Simulation summary

formula & symmetry & system & method & result \\
\hline
half-Heusler HfPdSn & - & - & DFT (r2SCAN) & maximum directional lattice thermal conductivity at 300 K from the Boltzmann transport equation with r2SCAN 15.42 W/m-K \\
Zn$_{2}$Ge$_{2}$SbAs$_{3}$ & No. 5 & - & DFT (r2SCAN) & maximum directional lattice thermal conductivity at 300 K from the Boltzmann transport equation with r2SCAN 16.05 W/m-K \\
InAl7As8 & F-43m & - & r2SCAN+rVV10 & maximum directional lattice thermal conductivity at 300 K from the Boltzmann transport equation with r2SCAN 35.88 W/m-K; Δκ$_{L}$/κ$_{L}$ from natural to isotopically pure composition (r2SCAN+vdW, 300 K) 0.23 % \\
GaAlN$_{2}$ & No. 26 & - & DFT (r2SCAN) & maximum directional lattice thermal conductivity at 300 K from the Boltzmann transport equation with r2SCAN 157.15 W/m-K; increase in κ$_{L}$ from natural abundance to isotopically pure at 300 K in r2SCAN 5.4 % \\
BaW$_{2}$O$_{4}$(AsO$_{4}$)$_{2}$ & No. 14 & - & DFT (r2SCAN) & maximum directional lattice thermal conductivity at 300 K from the Boltzmann transport equation with r2SCAN 3.36 W/m-K \\
MgInON & No. 29 & - & DFT (r2SCAN) & maximum directional lattice thermal conductivity at 300 K from the Boltzmann transport equation with r2SCAN 34.21 W/m-K \\
CuHg2AlTe4 & I-4 & temperature: 300 & r2SCAN+rVV10 & maximum directional lattice thermal conductivity at 300 K from the Boltzmann transport equation with r2SCAN 1.25 W/m-K; average LTC at 300 K excluding isotope scattering, from r2SCAN Boltzmann transport calculations 1.18 W/m-K; Γ$_{4ph}$/Γ$_{total}$ of heat-carrying phonons at 300 K (r2SCAN, BTE) 30.0 %; MFP below which phonons contribute 50% of κ$_{lat}$ at 300 K (r²SCAN, BTE) 93.5 nm; lattice thermal conductivity along the a axis at 300 K from the Boltzmann transport equation with r2SCAN 1.14 W/m-K; BTE-calculated b-direction phonon thermal conductivity κ$_{ph}$ at 300 K in r2SCAN 1.14 W/m-K \\
Cu$_{2}$ZnSiTe$_{2}$Se$_{2}$ & No. 1 & temperature: 300 & DFT (r2SCAN) & maximum directional lattice thermal conductivity at 300 K from the Boltzmann transport equation with r2SCAN 5.75 W/m-K; average LTC at 300 K excluding isotope scattering, from r2SCAN Boltzmann transport calculations 5.52 W/m-K; Γ$_{4ph}$/Γ$_{total}$ of heat-carrying phonons at 300 K (r2SCAN, BTE) 11.0 %; MFP below which phonons contribute 50% of κ$_{lat}$ at 300 K (r²SCAN, BTE) 119.3 nm; lattice thermal conductivity along the a axis at 300 K from the Boltzmann transport equation with r2SCAN 5.53 W/m-K; BTE-calculated b-direction phonon thermal conductivity κ$_{ph}$ at 300 K in r2SCAN 5.32 W/m-K \\
SrAl(BO$_{3}$)F$_{2}$ & No. 190 & - & DFT (r2SCAN) & maximum directional lattice thermal conductivity at 300 K from the Boltzmann transport equation with r2SCAN 1.95 W/m-K \\
In$_{2}$TeS$_{4}$ & No. 87 & - & r2SCAN+rVV10 & maximum directional lattice thermal conductivity at 300 K from the Boltzmann transport equation with r2SCAN 4.54 W/m-K \\
Rh2O3(II)-type In$_{2}$O$_{3}$ & - & - & DFT (r2SCAN) & maximum directional lattice thermal conductivity at 300 K from the Boltzmann transport equation with r2SCAN 11.98 W/m-K \\
brownmillerite-type Ca$_{2}$Al$_{2}$O$_{5}$ & - & - & DFT (r2SCAN) & maximum directional lattice thermal conductivity at 300 K from the Boltzmann transport equation with r2SCAN 6.20 W/m-K \\
Cu4CdZnSn2S8 & P-42m & - & DFT (r2SCAN) & maximum directional lattice thermal conductivity at 300 K from the Boltzmann transport equation with r2SCAN 7.42 W/m-K; average LTC at 300 K excluding isotope scattering, from r2SCAN Boltzmann transport calculations 7.04 W/m-K; Γ$_{4ph}$/Γ$_{total}$ of heat-carrying phonons at 300 K (r2SCAN, BTE) 18.9 %; MFP below which phonons contribute 50% of κ$_{lat}$ at 300 K (r²SCAN, BTE) 177.0 nm; lattice thermal conductivity along the a axis at 300 K from the Boltzmann transport equation with r2SCAN 7.42 W/m-K; BTE-calculated b-direction phonon thermal conductivity κ$_{ph}$ at 300 K in r2SCAN 7.42 W/m-K \\
BeAl2SiN4 & I-42m & - & DFT (r2SCAN) & maximum directional lattice thermal conductivity at 300 K from the Boltzmann transport equation with r2SCAN 118.41 W/m-K \\
In3SbTe3 & Cm & temperature: 300, grain: 20 & r2SCAN+rVV10 & maximum directional lattice thermal conductivity at 300 K from the Boltzmann transport equation with r2SCAN 2.49 W/m-K; average LTC at 300 K excluding isotope scattering, from r2SCAN Boltzmann transport calculations 1.67 W/m-K; Γ$_{4ph}$/Γ$_{total}$ of heat-carrying phonons at 300 K (r2SCAN, BTE) 29.2 %; MFP below which phonons contribute 50% of κ$_{lat}$ at 300 K (r²SCAN, BTE) 19.6 nm; lattice thermal conductivity along the a axis at 300 K from the Boltzmann transport equation with r2SCAN 1.23 W/m-K; BTE-calculated b-direction phonon thermal conductivity κ$_{ph}$ at 300 K in r2SCAN 2.49 W/m-K \\
kesterite Ag2ZnGeS4 & I-4 & - & r2SCAN+rVV10 & maximum directional lattice thermal conductivity at 300 K from the Boltzmann transport equation with r2SCAN 0.74 W/m-K \\
matlockite-type BaClF & - & - & DFT (r2SCAN) & maximum directional lattice thermal conductivity at 300 K from the Boltzmann transport equation with r2SCAN 3.34 W/m-K \\
YCu$_{2}$ScTe$_{4}$ & No. 156 & temperature: 300 & r2SCAN+rVV10 & maximum directional lattice thermal conductivity at 300 K from the Boltzmann transport equation with r2SCAN 3.78 W/m-K; average LTC at 300 K excluding isotope scattering, from r2SCAN Boltzmann transport calculations 3.42 W/m-K; Γ$_{4ph}$/Γ$_{total}$ of heat-carrying phonons at 300 K (r2SCAN, BTE) 13.0 %; MFP below which phonons contribute 50% of κ$_{lat}$ at 300 K (r²SCAN, BTE) 49.6 nm; lattice thermal conductivity along the a axis at 300 K from the Boltzmann transport equation with r2SCAN 3.78 W/m-K; BTE-calculated b-direction phonon thermal conductivity κ$_{ph}$ at 300 K in r2SCAN 3.78 W/m-K \\
Na2HgGeO4 & I-4 & - & DFT (r2SCAN) & maximum directional lattice thermal conductivity at 300 K from the Boltzmann transport equation with r2SCAN 1.80 W/m-K \\
orthorhombic inverse perovskite Ca$_{3}$SiO & No. 62 & - & DFT (r2SCAN) & maximum directional lattice thermal conductivity at 300 K from the Boltzmann transport equation with r2SCAN 3.65 W/m-K \\
OsGe & No. 198 & - & DFT (r2SCAN) & maximum directional lattice thermal conductivity at 300 K from the Boltzmann transport equation with r2SCAN 9.03 W/m-K; increase in κ$_{L}$ from natural abundance to isotopically pure at 300 K in r2SCAN 1.7 % \\
Ba$_{2}$SiSe$_{4}$ & No. 11 & - & DFT (r2SCAN) & maximum directional lattice thermal conductivity at 300 K from the Boltzmann transport equation with r2SCAN 0.65 W/m-K \\
Cu2Al2TeSe3 & C2 & - & DFT (r2SCAN) & maximum directional lattice thermal conductivity at 300 K from the Boltzmann transport equation with r2SCAN 6.11 W/m-K \\
wurtz-stannite Li$_{2}$CdGeS$_{4}$ & - & - & r2SCAN+rVV10 & maximum directional lattice thermal conductivity at 300 K from the Boltzmann transport equation with r2SCAN 6.16 W/m-K \\
ReAlGe & No. 107 & - & r2SCAN+rVV10 & maximum directional lattice thermal conductivity at 300 K from the Boltzmann transport equation with r2SCAN 23.03 W/m-K \\
CdSnP$_{2}$ chalcopyrite & - & - & DFT (r2SCAN) & maximum directional lattice thermal conductivity at 300 K from the Boltzmann transport equation with r2SCAN 17.47 W/m-K \\
LuYO$_{2}$(O$_{2}$) & No. 8 & - & DFT (r2SCAN) & maximum directional lattice thermal conductivity at 300 K from the Boltzmann transport equation with r2SCAN 17.88 W/m-K \\
FeB2 & Pnma & - & DFT (r2SCAN) & maximum directional lattice thermal conductivity at 300 K from the Boltzmann transport equation with r2SCAN 56.94 W/m-K \\
NaMg$_{2}$F$_{5}$ & No. 63 & - & DFT (r2SCAN) & maximum directional lattice thermal conductivity at 300 K from the Boltzmann transport equation with r2SCAN 5.85 W/m-K \\
Ag2In2TeS3 & C2 & - & r2SCAN+rVV10 & maximum directional lattice thermal conductivity at 300 K from the Boltzmann transport equation with r2SCAN 0.71 W/m-K \\
Na2ZrS3 & C2/m & - & DFT (r2SCAN) & maximum directional lattice thermal conductivity at 300 K from the Boltzmann transport equation with r2SCAN 2.66 W/m-K \\
K$_{2}$PdC$_{2}$ & No. 164 & - & DFT (r2SCAN) & maximum directional lattice thermal conductivity at 300 K from the Boltzmann transport equation with r2SCAN 15.52 W/m-K \\